First-principles data

Formula; System; Method; Remark; Lowest-energy charge state [e]
Ti_i in amorphous LaAlO3; E_F = E_g/2 above the VBM; PBEsol on r2SCAN geometries; "not checked against measurements; a learned potential made the glass"; 4